{"compound": "AsCuGa2Se2", "space_group": "Cmc21", "system": "(010) face, 10.3 Å thick", "method": "PBEsol", "EA [eV]": 4.07}
{"compound": "CaCu3Ir4O12", "space_group": "Im-3", "system": "Ag_Cu, 1 of 6 replaced", "method": "r²SCAN+rVV10", "D(E) averaged from about 0.4 eV below to about 0.4 eV above E_F [states/eV per atom]": 0.631}
{"compound": "C2Ga2MnMo3", "space_group": "P3m1", "system": "N_i^{0}, 32-atom supercell", "method": "HISS", "D(E) averaged from about 0.4 eV below to about 0.4 eV above E_F [states/eV per atom]": 0.324, "spin polarization ratio near the Fermi energy [%]": 2.12, "net spin magnetisation per cell [μB]": 10.75, "maximum site-projected spin moment [μB]": 3.650}
{"compound": "Ta2VSi2", "space_group": "P4/mbm", "system": "(100) surface, 12.9 Å film", "method": "r²SCAN+rVV10", "D(E) averaged from about 0.2 eV below to about 0.2 eV above E_F [states/eV per atom]": 0.609}